Calculations on ordered Al$_{0.25}$Ga$_{0.75}$P (P$\bar{4}$3m) with GFN1-xTB (tight binding) yield a highest Γ-point phonon frequency of the simulation cell of 361.0 cm^-1 and an energy relative to the composition-weighted average of AlP and GaP in their F$\bar{4}$3m forms of -34.48 meV per atom.
Calculations on Cd$_{4}$Zn$_{2}$TeS$_{5}$ (C2) with r2SCAN meta-GGA yield a highest Γ-point phonon frequency of the simulation cell of 299.1 cm^-1 and an energy relative to the composition-weighted average of Cd$_{2}$ZnTe$_{3}$ and Cd$_{2}$ZnS$_{3}$ in their C2 forms of 21.67 meV per atom.
Calculations on ordered CuI$_{0.5}$Cl$_{0.5}$ (P$\bar{4}$m2) with DFT (PBEsol) yield a highest Γ-point phonon frequency of the simulation cell of 212.4 cm^-1.
With MACE-MPA-0 (machine-learned potential), we obtain for Pb$_{4}$Sn$_{2}$Se$_{4}$TeS (Amm2) a highest Γ-point phonon frequency of the simulation cell of 186.2 cm^-1 and an energy relative to the composition-weighted average of Pb$_{2}$SnSe$_{2}$Te and Pb$_{2}$SnSe$_{2}$S in their I4mm forms of 7.429 meV per atom.
Calculations on zinc blende Si$_{0.5}$Ge$_{0.5}$ with MACE-MPA-0 (machine-learned potential) yield a highest Γ-point phonon frequency of the simulation cell of 315.1 cm^-1 and a mixing energy relative to Ge and Si in the Fd$\bar{3}$m structure of 27.19 meV per atom.
With DFT-LDA, we obtain for AlB$_{3}$N$_{4}$ (P$\bar{4}$3m) a highest Γ-point phonon frequency of the simulation cell of 1038 cm^-1 and an energy relative to the composition-weighted average of BN and AlN in their F$\bar{4}$3m forms of 303.2 meV per atom.
Calculations on Al$_{2}$GaPSb$_{2}$ (I$\bar{4}$m2) with PET-MAD-S 1.6 (machine-learned potential) yield a highest Γ-point phonon frequency of the simulation cell of 378.7 cm^-1.
With PET-OMAD-S (machine-learned potential), we obtain for Y$_{2}$AlInN$_{4}$ (Pmm2) a highest Γ-point phonon frequency of the simulation cell of 619.1 cm^-1.
With SevenNet-0 (machine-learned potential), we obtain for Sc2GaPO7 (Cm) a highest Γ-point phonon frequency of the simulation cell of 1080 cm^-1.
With SevenNet-l3i5 (machine-learned potential), we obtain for Ag$_{4}$Pb$_{2}$HfSnSe$_{8}$ (C2) a highest Γ-point phonon frequency of the simulation cell of 197.5 cm^-1 and an energy relative to the composition-weighted average of Ag$_{2}$PbSnSe$_{4}$ and Ag$_{2}$PbHfSe$_{4}$ in their I$\bar{4}$ forms of -4.412 meV per atom.
Calculations on orthorhombic GeSc2SeTeS2 (Imm2) with PET-OMAD-S (machine-learned potential) yield a highest Γ-point phonon frequency of the simulation cell of 281.8 cm^-1.
Calculations on wurtzite GaN (P63mc) with DFT (PBE) yield a highest Γ-point phonon frequency of the simulation cell of 656.6 cm^-1.
Calculations on Cs$_{2}$SnCl$_{2}$I$_{4}$ (I4/mmm) with SevenNet-l3i5+D3(BJ) (machine-learned potential) yield a highest Γ-point phonon frequency of the simulation cell of 240.5 cm^-1.
With RPBE, we obtain for ordered Mg$_{0.5}$Cd$_{0.5}$O (P$\bar{4}$m2) a highest Γ-point phonon frequency of the simulation cell of 486.7 cm^-1 and an energy relative to the composition-weighted average of CdO and MgO in their F$\bar{4}$3m forms of -14.48 meV per atom.
With PBE+D3(BJ), we obtain for LuCl$_{3}$ (C2/m) a highest Γ-point phonon frequency of the simulation cell of 264.6 cm^-1.
Calculations on Ti3SiO8 (P-4m2) with DFT (PBEsol) yield a highest Γ-point phonon frequency of the simulation cell of 1077 cm^-1 and an energy relative to the composition-weighted average of SiO$_{2}$ and TiO$_{2}$ in their I$\bar{4}$2d forms of 6.672 meV per atom.
Calculations on Mo2WS6 (Cm) with PBE+D3(BJ) yield a highest Γ-point phonon frequency of the simulation cell of 455.8 cm^-1 and an energy relative to the composition-weighted average of MoS$_{2}$ and WS$_{2}$ in their R3m forms of -2.243 meV per atom.
Calculations on Mg$_{2}$Zn$_{2}$SiGeS$_{8}$ (C2/m) with r2SCAN meta-GGA yield a highest Γ-point phonon frequency of the simulation cell of 415.6 cm^-1 and an energy relative to the composition-weighted average of MgZnGeS$_{4}$ and MgZnSiS$_{4}$ in their Imma forms of 0.396 meV per atom.
Calculations on Zn3CdTe4 (P-43m) with DFT (PBEsol) yield a highest Γ-point phonon frequency of the simulation cell of 178.5 cm^-1 and an energy relative to the composition-weighted average of ZnTe and CdTe in their F$\bar{4}$3m forms of 9.350 meV per atom.
Calculations on InGaN2 (P-4m2) with DFT (PBEsol) yield a highest Γ-point phonon frequency of the simulation cell of 611.2 cm^-1 and an energy relative to the composition-weighted average of InN and GaN in their F$\bar{4}$3m forms of 46.85 meV per atom.
With SevenNet-l3i5 (machine-learned potential), we obtain for Pb$_{2}$HfTiO$_{6}$ (I4/m) a highest Γ-point phonon frequency of the simulation cell of 773.5 cm^-1.
With r2SCAN meta-GGA, we obtain for Cu3AlIn2O6 (C2/m) a highest Γ-point phonon frequency of the simulation cell of 707.2 cm^-1 and an energy relative to the composition-weighted average of CuInO$_{2}$ and CuAlO$_{2}$ in their R$\bar{3}$m forms of 31.82 meV per atom.
With DFT-LDA, we obtain for Cs3KAg4O4 (Imm2) a highest Γ-point phonon frequency of the simulation cell of 531.5 cm^-1 and an energy relative to the composition-weighted average of CsAgO and KAgO in their I4/mmm forms of 15.98 meV per atom.
Calculations on Cu$_{4}$Zr$_{3}$Pd (Im$\bar{3}$m) with PET-OMat-S (machine-learned potential) yield a highest Γ-point phonon frequency of the simulation cell of 218.9 cm^-1.